TbAuSn (No. 186) by r2SCAN => density of states at the Fermi energy including spin-orbit interaction 0.12 per eV per atom
La6RhSn2 (P-62m) by r2SCAN => Sn 5s orbital occupancy per atom 1.3, centroid of the occupied Sn 5s PDOS (EF = 0) -6.95 eV, Sn 5p orbital occupancy per atom 2.9, centroid of the occupied Sn 5p PDOS (EF = 0) -1.60 eV
ScPaS4 (C2/m) by r²SCAN+rVV10 => Sc 3d orbital occupancy per atom 1.6, Pa 6d orbital occupancy per atom 2.7, Pa 5f orbital occupancy per atom 1.7, centroid of the occupied Pa 5f PDOS (E_VBM = 0) -1.42 eV, S 3p orbital occupancy per atom 4.5, centroid of the occupied S 3p PDOS (E_VBM = 0) -2.03 eV
C6H7ClN2O2 (No. 2) by r²SCAN+rVV10 => Vzz at the Cl nucleus -4.10 ×10²¹ V/m², asymmetry parameter η of the Cl EFG tensor 0.58, absolute value of the nuclear quadrupole coupling constant of chlorine 8.09 MHz, highest ν_NQR(Cl) 4.27 MHz
YCuSnS3 (No. 40) by r2SCAN => energy spacing of the two uppermost valence bands 0.01 eV
TlY(SeO4)2 (No. 12) by r²SCAN shifted to the HSE06 gap => long-wavelength refractive index 1.71, high-frequency relative permittivity 2.92, real refractive index (589 nm) 1.73, birefringence in the long-wavelength limit 0.039, Δn at 589 nm 0.041, Abbe number 42
BiRh2Te3 (No. 164) by r²SCAN+rVV10 => density of states at the Fermi energy including spin-orbit interaction 0.25 per eV per atom
Ti8ON7 (Fm-3m) by r2SCAN => Ti 3d PDOS at EF (states/eV/Ti atom) 0.68, O 2p PDOS at EF (states/eV/O atom) 0.058, N 2p PDOS at EF (states/eV/N atom) 0.089
HfTi2AuC (No. 123) by r2SCAN => absolute value of the nuclear quadrupole coupling constant of titanium 75.5 MHz, highest ν_NQR(Ti) 16.2 MHz, Vzz at the C nucleus 0.17 ×10²¹ V/m², asymmetry parameter η of the C EFG tensor 0.00
Zr6BBi2 (No. 189) by r2SCAN => density of states at the Fermi energy including spin-orbit interaction 0.32 per eV per atom
Cs3K2CuSb2 (No. 166) by r²SCAN+rVV10 => CBM effective mass 0.41 mₑ
CaPdZn3 (No. 63) by r2SCAN => CIE 1976 lightness 90, CIELAB a* -1, CIELAB b* 7, CIELAB chroma 7